Computed values

A slab cut parallel to the (11-20) plane of B2 Hf1 (about 8 Å thick) was studied in PBEsol, where its lattice constant a equals 3.447 Å, its lattice constant b equals 5.416 Å, its mean distance to the nearest neighbour equals 1.996 Å and its height between the outermost atoms equals 6.385 Å.
Ge1 Si1 Ti2 (Pmmm) was studied in PBE, where its lattice constant a equals 3.661 Å, its lattice constant b equals 3.790 Å and its lattice constant c equals 4.458 Å.
Within PBE, Bi substituting for Sn in MgCu4Sn (F-43m) (1 in 4) is found to have a lattice constant a of 7.127 Å, a mean distance from the doped site to its 16 nearest neighbours of 3.031 Å and a change in volume per atom of 1.713 %.
A slab cut parallel to the (100) plane of Pt1 Ti1 (about 9 Å thick) was studied in PBE, where its lattice constant a equals 2.774 Å, its lattice constant b equals 4.884 Å, its mean distance to the nearest neighbour equals 2.683 Å and its height between the outermost atoms equals 7.005 Å.
The Mg_Li defect (next to 8 Li) in Au1 Li3 (Fm-3m) (1 in 24) was studied in PBEsol, where its lattice constant a equals 6.222 Å, its mean distance from the doped site to its 8 nearest neighbours equals 2.765 Å and its change in volume per atom equals 0.522 %.
Within PBE, the Cl_S defect in Mg1 Pb1 S1 Se1 (Cm) (under -1.6% of biaxial strain in the (11-20) plane, 25% Cl) is found to have a lattice constant a of 6.878 Å, a lattice constant b of 4.127 Å, a lattice constant c of 7.041 Å, a mean distance from the doped site to its 6 nearest neighbours of 2.940 Å and a change in volume per atom of 0.845 %.
Within PBEsol, the As_Sn defect (site 2 of 7) in Ge5 Sn7 (Cm) (7.14% As) is found to have a lattice constant a of 22.62 Å, a lattice constant b of 4.356 Å, a lattice constant c of 7.135 Å, a mean distance from the doped site to its 4 nearest neighbours of 2.634 Å and a change in volume per atom of -1.030 %.
CoNi3Ge2Si2 (Pm) was studied in PBE, where its lattice constant a equals 5.289 Å, its lattice constant b equals 3.340 Å, its lattice constant c equals 11.63 Å, its density equals 7.052 g/cm³, its mean distance to the nearest neighbour equals 2.313 Å and its β of the conventional cell equals 90.13 °.
As substituting for Te in CdHg3Te4 (P-43m) (6.25% As) was studied in PBE, where its lattice constant a equals 6.613 Å, its mean distance from the doped site to its 4 nearest neighbours equals 2.625 Å and its change in volume per atom equals -1.593 %.
Within PBE, the O_N defect (site 3 of 3) in N5 Nb1 Ti4 (Immm) (20% O) is found to have a lattice constant a of 3.034 Å, a lattice constant b of 4.287 Å, a lattice constant c of 15.27 Å, a mean distance from the doped site to its 6 nearest neighbours of 2.199 Å and a change in volume per atom of 0.843 %.
Within PBEsol, Mn1 O6 Sn1 Ti2 (R3) is found to have a lattice constant a of 5.349 Å and a lattice constant c of 13.70 Å.
The Al_Si defect (site 1 of 2) in Hf1 O8 Si2 Sn1 (I-4m2) (1 in 6) was studied in PBEsol, where its lattice constant a equals 6.537 Å, its lattice constant c equals 6.084 Å, its mean distance from the doped site to its 4 nearest neighbours equals 1.745 Å and its change in volume per atom equals 1.019 %.